Simulation summary

scandium-doped tetragonal ZrO2 (P42/nmc), 6.25% of cation sites, with O vacancies on 1.56% (compensating) plus 1.56% (uncompensated) of O sites (stress-free, one quasi-random Zr30Sc2O62 cell) was studied in r²SCAN (remark: the same calculation in r2SCAN+rVV10 missed its lab check), where its energy relative to the polar Pca21 phase equals 10.5 meV per formula unit.